Computed values

crystal	space group	theory	remark	result
Cs2NaTcBr6	Fm-3m, #225	r2SCAN+rVV10	the magnetic order is undecided	largest atomic moment 1.51 μB; magnetisation 0.07 T; lead of parallel spins over the best other order 1 meV per magnetic atom
CsMnN	P4/nmm	r2SCAN meta-GGA	-	largest atomic moment 3.27 μB; magnetisation 0.00 T; size of the spin polarisation at Fermi level 0.0 %; lead of parallel spins over the best other order -345 meV per magnetic atom
Gd2FeCoI	P63/mmc	r2SCAN meta-GGA	-	largest atomic moment 7.32 μB; magnetisation 1.13 T; size of the spin polarisation at Fermi level 34 %; lead of parallel spins over the best other order -114 meV per magnetic atom
Cs3Fe4F12	Cm, #8	r2SCAN+rVV10	-	largest atomic moment 3.75 μB; magnetisation 0.34 T; lead of parallel spins over the best other order -25.9 meV per magnetic atom